Crystal & Space group & Theory & Formation energy [eV per atom] \\
\hline
Hf3Zr2C2N3 & Cm & PBE & -1.50 \\